Simulation summary

## MnFeCo2Ni6 in P21/m
MEAM (force field) results
bulk modulus: 191 GPa

## monoclinic Ba2Sr4N3H3 in C2/m, No. 12
r²SCAN results
bulk modulus: 38 GPa

## tetragonal Hf3Sc3Ru4Ga2 in I4/mmm, No. 139
HSE06 results
bulk modulus: 150 GPa

## rhombohedral Co5Pd3 in R3m, No. 160
MACE-MPA-0 (machine-learned potential) results
bulk modulus: 179 GPa

## orthorhombic Ti3VIn2 in Amm2, No. 38
r²SCAN results
remark: doubtful
bulk modulus: 105 GPa

## YS2 in P-1
PBEsol results
bulk modulus: 77 GPa

## cubic Sr6TiO8 in Fm-3m, No. 225
rigid-ion Morse (force field) results
bulk modulus: 74 GPa

## Ti2Pt in I4/mmm
EAM (force field) results
bulk modulus: 148 GPa